DFT results

With HSE06, we obtain for Pu3Al in #99 a magnetic moment of 0.00 Bohr magnetons per atom.

With r2SCAN, we obtain for Fe2Ni3Cu in #123 a magnetic moment of 1.23 Bohr magnetons per atom.